{"compound": "InI", "system": "sheet", "method": "revPBE", "electron affinity [eV]": 2.63}
{"compound": "GaN", "system": "ultrathin sheet", "method": "PBE", "electron affinity [eV]": 3.13}
{"compound": "HgSbSeS2", "system": "sheet, +0.8% biaxial strain in its plane", "method": "PBEsol", "electron affinity [eV]": 4.82}
{"compound": "Bi₂S₃", "system": "ultrathin sheet", "method": "PBE+D3", "electron affinity [eV]": 5.30}
{"compound": "GeSe", "system": "ultrathin sheet, under an in-plane biaxial strain of -2%", "method": "PBEsol", "electron affinity [eV]": 3.37}
{"compound": "BiSbSe₃", "system": "ultrathin sheet, under an in-plane biaxial strain of +2%", "method": "HSEsol", "electron affinity [eV]": 5.38}
{"compound": "GeBiSbTe₄", "system": "ultrathin sheet", "method": "WC", "electron affinity [eV]": 4.33}
{"compound": "ordered AlTe₀.₂₅Se₀.₂₅S₀.₅", "system": "ultrathin sheet", "method": "PBE", "remark": "doubtful", "electron affinity [eV]": 3.86}
{"compound": "TlBr", "system": "ultrathin sheet, under an in-plane biaxial strain of +1.6%", "method": "r2SCAN", "electron affinity [eV]": 2.37}
{"compound": "MoO₃", "system": "ultrathin sheet, under an in-plane biaxial strain of +2%", "method": "PBEsol", "electron affinity [eV]": 6.68}
{"compound": "ordered W₀.₅Mo₀.₅STe", "system": "ultrathin sheet", "method": "SCAN", "electron affinity [eV]": 3.91}
{"compound": "WSSe", "system": "ultrathin sheet, under an in-plane biaxial strain of +2.4%", "method": "r2SCAN", "remark": "doubtful", "electron affinity [eV]": 4.58}